{"compound": "MoP", "space_group": "P-6m2", "system": "+1.5% biaxial strain in the (11-20) plane", "method": "PBEsol+DMFT", "largest lasting moment of a d shell in the paramagnet [μB]": 0.040, "largest instantaneous moment of a d shell [μB]": 1.721, "mass enhancement of the quasiparticles": 1.093}
{"compound": "ScCoZn", "space_group": "Imma, no. 74", "method": "PBEsol+DMFT", "largest lasting moment of a d shell in the paramagnet [μB]": 0.186, "largest instantaneous moment of a d shell [μB]": 1.410, "mass enhancement of the quasiparticles": 1.253}
{"compound": "Rb₂NaRhF₆", "space_group": "Fm3̄m, no. 225", "method": "PBEsol+DMFT", "largest lasting moment of a d shell in the paramagnet [μB]": 0.005, "largest instantaneous moment of a d shell [μB]": 0.789}
{"compound": "LaCoAs", "space_group": "I4₁md, no. 109", "method": "PBEsol+DMFT", "largest lasting moment of a d shell in the paramagnet [μB]": 0.606, "largest instantaneous moment of a d shell [μB]": 1.523, "mass enhancement of the quasiparticles": 1.818}
{"compound": "Sc₂RuPt", "space_group": "P4/mmm, no. 123", "method": "PBEsol+DMFT", "largest lasting moment of a d shell in the paramagnet [μB]": 0.000, "largest instantaneous moment of a d shell [μB]": 1.420, "mass enhancement of the quasiparticles": 1.015}
{"compound": "Ru₂Cu₃", "space_group": "I4/mmm, no. 139", "method": "PBEsol+DMFT", "largest lasting moment of a d shell in the paramagnet [μB]": 0.280, "largest instantaneous moment of a d shell [μB]": 1.567, "mass enhancement of the quasiparticles": 1.267}
{"compound": "ScHfTi₂C₄", "space_group": "P2/m, no. 10", "method": "PBEsol+DMFT", "largest lasting moment of a d shell in the paramagnet [μB]": 0.012, "largest instantaneous moment of a d shell [μB]": 1.445, "mass enhancement of the quasiparticles": 1.016}
{"compound": "chromium silicon telluride", "space_group": "R3̄, no. 148", "system": "+2.4% uniaxial strain along [1-100]", "method": "PBEsol+DMFT", "largest lasting moment of a d shell in the paramagnet [μB]": 3.470, "largest instantaneous moment of a d shell [μB]": 3.662}
{"compound": "Nb₃VC₂N₂", "space_group": "R3̄m, no. 166", "method": "PBEsol+DMFT", "largest lasting moment of a d shell in the paramagnet [μB]": 1.225, "largest instantaneous moment of a d shell [μB]": 2.062, "mass enhancement of the quasiparticles": 1.994}
{"compound": "TiVTaC₃", "space_group": "Imm2, no. 44", "method": "PBEsol+DMFT", "largest lasting moment of a d shell in the paramagnet [μB]": 0.195, "largest instantaneous moment of a d shell [μB]": 1.745, "mass enhancement of the quasiparticles": 1.146}
{"compound": "Ti₂Nb₄C₃", "space_group": "P3̄m1, no. 164", "method": "PBEsol+DMFT", "largest lasting moment of a d shell in the paramagnet [μB]": 0.110, "largest instantaneous moment of a d shell [μB]": 1.696, "mass enhancement of the quasiparticles": 1.093}
{"compound": "VFeF₆", "space_group": "R3̄, no. 148", "system": "+2% biaxial strain in the (0001) plane, other dimensions held", "method": "PBEsol+DMFT", "largest lasting moment of a d shell in the paramagnet [μB]": 4.862, "largest instantaneous moment of a d shell [μB]": 4.876}
{"compound": "VFeRhPt", "space_group": "Pmmm, no. 47", "system": "+1% uniaxial strain along [001], other dimensions held", "method": "PBEsol+DMFT", "largest lasting moment of a d shell in the paramagnet [μB]": 1.797, "largest instantaneous moment of a d shell [μB]": 2.412, "mass enhancement of the quasiparticles": 2.950}
{"compound": "HfVI₆", "space_group": "C2/m, no. 12", "method": "PBEsol+DMFT", "largest lasting moment of a d shell in the paramagnet [μB]": 2.991, "largest instantaneous moment of a d shell [μB]": 3.130}
{"compound": "Sr2RhGaN", "space_group": "P4/mmm", "method": "PBEsol+DMFT", "largest lasting moment of a d shell in the paramagnet [μB]": 0.044, "largest instantaneous moment of a d shell [μB]": 1.176, "mass enhancement of the quasiparticles": 1.034}
{"compound": "NbAg4", "space_group": "I4/m", "method": "PBEsol+DMFT", "largest lasting moment of a d shell in the paramagnet [μB]": 0.868, "largest instantaneous moment of a d shell [μB]": 2.033, "mass enhancement of the quasiparticles": 1.522}